[TASK] near-interface V_O plus N for SiO2 on Si(001) (interface model 3), d_int = 0.4 Å (in a-SiO2, from interface #1) (remark: one site in one model; shallow levels aren't counted; the defect moves or rebonds away from this site; its rebonding leaves an atom further out short of a bond): stable charge with the Fermi level at the VBM of Si = 1 e, stable charge with the Fermi level at the CBM of Si = 0.00 e
[TASK] oxygen vacancy near the a-ZrO2/a-SiO2 interface, a-SiO2 side, 0.3 Å from interface 2, local coordination 1 Si + 2 Zr (remark: one site in one model; includes a wider rearrangement of the stack; the same calculation in HSE06 missed its lab check): transition level above valence band of amorphous ZrO2 (+2/0) = 3.90 eV
[r2SCAN+rVV10//rev-vdW-DF2] reaction Hf(CpH)(NH2)Cl* → Hf(CpH)Cl* + NH2* on Hf/N-terminated HfN(100) (remark: the same calculation in rev-vdW-DF2 missed its lab check): activation barrier from the adsorbed reactant = 1.20 eV
[DD-RSH-CAM] cubic Sc2O3 [Ia-3], nitrogen interstitial (N_i) (remark: a lower state may be missing; this method missed its lab check on levels): emission width at 300 K (hole capture at charge -1) = 0.89 eV
[HSE06 on r2SCAN geometries] non-crystalline In–Ga–Zn oxide with [In]:[Ga]:[Zn] = 3:2:1, O atom (bonded to 2 In and 1 Ga; to 2 In and 2 Ga without the defect; 1.74 Å from the defect) at an O vacancy (charge +2; the missing O was bonded to 2 In, 1 Ga and 1 Zn; nearest metals In at 2.3 Å, In at 2.3 Å, Ga at 2.3 Å, Zn at 2.4 Å and Ga at 3.6 Å) (remark: such values missed their lab check; a learned potential made the glass; includes a lasting rearrangement of the glass): quadrupole coupling C_Q of ¹⁷O = 5.11 MHz
[r2SCAN molecular dynamics] hydroxylated monoclinic HfO2(-111) (2.3 terminal and 2.3 bridging OH per nm²) with OH replaced by F at 3.1 per nm², recoil ejection of HfF from the surface, one trajectory at a recoil energy of 22.49 eV, collective outward-normal kick to HfF including bridging ligands, 6 Hf-O and 1 F-Hf surface bonds, Hf 2.66 Å below the highest atom, 1.31 nm² cell, 0 K, departing species defined as the kicked atoms and any ligands hanging on them, excluding any that split off (remark: may be off, as the trajectory didn't conserve energy well): magnetic moment within the departing fragment's atomic spheres (at 11.8 fs) = 0.00 μB, magnetic moment within the departing fragment's atomic spheres (at 23.8 fs) = 0.00 μB, magnetic moment within the departing fragment's atomic spheres (at 35.8 fs) = 0.00 μB, magnetic moment within the departing fragment's atomic spheres (at 49.3 fs) = 0.00 μB, magnetic moment within the departing fragment's atomic spheres (at 65.8 fs) = 0.00 μB, magnetic moment within the departing fragment's atomic spheres (at 82.3 fs) = 0.00 μB
[r2SCAN+rVV10] otherwise H-covered Ge(110), reaction F* + H* → HF(g) (recombinative desorption) at two top atoms that face each other across a trough (Ge-F and Sn-H), 1.36 nm² cell (remark: not checked against measurements): reaction energy (to the separated products) = 1.77 eV, reaction energy (to the adsorbed products, before desorption) = 1.16 eV, desorption energy of the gaseous product = 0.60 eV
[rev-vdW-DF2] pristine (110) face of RuO2, ordered monolayer of the thiol C12H26S (R-SH → RS* + H*, R = dodecyl, H* on a surface anion), 3.4 molecules/nm², 2 per cell (remark: not checked against measurements; r2SCAN+rVV10's magnetism here may be an artefact): work function of the uncoated surface = 5.68 eV
[RPBE//rev-vdW-DF2] CHOH* dissociation to HCO* + H* at the (100) surface of iridium (remark: not checked against measurements): reaction energy (each species adsorbed separately) = -0.33 eV
[rev-vdW-DF2] CH3OH* → CH2OH* + H* on Mo(321) precovered with 1.2 C6H6/nm², slab area 1.67 × 10⁻¹⁴ cm² per cell: C-H distance in the transition state (breaking bond) = 1.47 Å, magnitude of the transition state's imaginary frequency (rigid slab) = 1014 cm-1, net Bader charge on the adsorbate in the transition state = -0.39 e, zero-point correction to the forward barrier = -0.17 eV
[HSE06 on r2SCAN geometries] amorphous InGaO_x (In/Ga = 1/5), Ga atom (bonded to 4 O; to 5 O without the defect; 2.24 Å from the defect) at an O vacancy (charge +2; the missing O was bonded to 3 Ga; nearest metals Ga at 2.2 Å, Ga at 2.3 Å, Ga at 2.3 Å, Ga at 3.4 Å and In at 3.4 Å) (remark: such values missed their lab check; a learned potential made the glass): quadrupole coupling C_Q of ⁷¹Ga = 17.9 MHz
[HSE06] ordered Hf0.5Zr0.5O2 [Pc], tungsten substituting for hafnium (W_Hf), polar orthorhombic structure, Hf and Zr in alternate (001) atomic planes, charge 0, spin quantum number 1, close to C1 point symmetry: net spin on all the Hf atoms = 0.02 electrons, net spin on all the O atoms = 0.41 electrons, net spin on all the W atoms = 1.52 electrons, net spin on all the Zr atoms = 0.05 electrons